DFT results

formula	space group	method	result	measured
monoclinic La3Bi5O12	C2/m, #12	r²SCAN	density 7.62 g/cm3; energy above the lowest-energy combination of other phases 50 meV per atom; E_coh per atom 5.07 eV/atom	-
triclinic FeAl10Mo9O30	P1, #1	r²SCAN+U	density 4.68 g/cm3; energy above the lowest-energy combination of other phases 94 meV per atom	-
tetragonal Zn4P2BrCl	I-42m, #121	r²SCAN+rVV10	density 4.13 g/cm3; energy above the lowest-energy combination of other phases 24 meV per atom; E_coh per atom 2.67 eV/atom	-
Na3Cu26	P4/mmm	r²SCAN	density 6.98 g/cm3; energy above the lowest-energy combination of other phases 44 meV per atom; E_coh per atom 3.56 eV/atom; N(E_F) 0.28 per eV per atom	-
tetragonal Zr3Si	P42/n, #86	r²SCAN	density 6.06 g/cm3; energy above the lowest-energy combination of other phases 24 meV per atom; E_coh per atom 6.03 eV/atom; N(E_F) 1.02 per eV per atom	-
trigonal YThBeAl2Si3	P3m1, #156	LDA	density 5.20 g/cm3; energy above the lowest-energy combination of other phases 68 meV per atom; N(E_F) 0.30 per eV per atom	-
B2 MgAg	Pm-3m, #221	r²SCAN	density 6.09 g/cm3; energy above the lowest-energy combination of other phases -29 meV per atom; E_coh per atom 2.50 eV/atom; N(E_F) 0.27 per eV per atom	density 6.013 g/cm³ (beta', single crystal, 350 K)
trigonal Cs5La6CuSe12	P321, #150	r²SCAN+rVV10	density 4.90 g/cm3; energy above the lowest-energy combination of other phases 36 meV per atom; E_coh per atom 4.71 eV/atom	-